Simulation summary

1. OH-terminated α-cristobalite SiO2(101) bearing 4.9 single Si–OH groups per square nanometer, N atom (in C16H41N4Nb; bonded to C and Nb) of reacted Nb(NtBu)(NEt2)3 (turned into C16H41N4Nb (with H2 from the slab, on O)), 0.61 nm⁻² coverage: r²SCAN ΔSCF on r²SCAN+rVV10 geometries (remark: its lab check passed, but had no case like this; other products may be lower) N 1s BE (vs. E_vac of the adsorbate-free surface, one-point calibration to experiment) 403.07 eV
2. β-Si3N4(0001) with 6.0 NH2 and 6.0 NH per nm², surface N atom (bonded to 2 Si, and to Al of the adsorbate; 1.4 Å below the adsorbate-free surface's top heavy atom) beside the adsorbed product of the step N-AlMe2* + NH3 → N-AlMe(NH2)* + CH4 (earlier: AlMe3 monomer binds at N-H and loses Me as CH4), coverage 0.67 per nm²: r²SCAN ΔSCF on r²SCAN+rVV10 geometries (remark: its lab check passed, but had no case like this; the product may have lower forms) N 1s BE (vs. E_vac of the adsorbate-free surface, one-point calibration to experiment) 399.93 eV, N 1s binding energy shift relative to the substrate peak -0.49 eV, N 1s BE shift from the substrate line (initial-state part only) -0.55 eV, N 1s XPS shift due to final-state effects, measured from the substrate's own peak 0.06 eV